Calculated properties

Fe7NRh (P4_2/mmc, no. 131)
functional: r²SCAN
formation energy per atom: -0.09 eV atom⁻¹